Simulation summary

crystal; space group; functional; remark; E_form [eV/atom]
AlPtRuTi; F-43m, No. 216; HSE06; doubtful: it includes the strain energy of another functional's geometry; -1.0
In4NiIr; P4/mmm, No. 123; r2SCAN; -; -0.2
RhAgRbKF6; F-43m, No. 216; WC; -; -2.1
VHfGe; P4/nmm, No. 129; r2SCAN; -; -0.7
GaInZn3Se6; R3m, No. 160; r2SCAN; doubtful: the cells may differ in a second way, such as a distortion that only some of them made, so their differences needn't come from the stated change; -0.7
CaMgSn; F-43m; PBEsol; -; -0.5
GaCoMg; I4mm, No. 107; LDA; -; -0.2
SnMgPb2Se4; P2/m, No. 10; HSE06; -; -0.7
Cu4AgHf; F-43m, No. 216; PBEsol; -; -0.2
Au2K2SeS3; Amm2, No. 38; PBEsol; -; -0.6
Ti6C5; C2/m, No. 12; MACE-MPA-0 (machine-learned potential); -; -0.9
RbBr2; C2/m, No. 12; r2SCAN; -; -1.5
GaAg2LaS4; I-4, No. 82; r2SCAN+D3(BJ)-ATM; -; -1.0
YLi3As2; P-3m1, No. 164; RPA@r2SCAN; -; -1.1
Y2N; R-3m, No. 166; vdW-DF-cx; doubtful: it includes the strain energy of another functional's geometry; -1.4
PtRuCuAl; P42/mmc; HSE06; doubtful; -0.5